{"compound": "trigonal W2HfC3", "space_group": "No. 164", "method": "DFT-HSE06", "DOS near EF (about ±0.2 eV) [states/eV per atom]": 0.395}